Simulation summary

Formula  Symmetry  Case  Functional  Remark  Result
Ir2Co2PtAl5  C2/m  -  PET-OMat-S (machine-learned potential)  -  mean atomic volume 13.2 Å3/atom
C2H9N4O4P  Cc  -  rVV10  -  calculated smallest valence-to-conduction band gap at the same k-point 4.784 eV
HfTiVTe6  P3m1  (0001) biaxial strain, ε = +1.6%  DFT-LDA  -  electronic density of states near the Fermi level (within about 0.2 eV) 0.610 states/eV per atom; degree of spin polarisation around EF 40.81 %; maximum spin magnetic moment on a single atom 1.317 Bohr magnetons
Ta4Co  I4/m  -  GGA-PBEsol  doubtful: it relaxed to a cell whose proportions differ from the given one's by over 8%  magnetic moment 0.02 μB per atom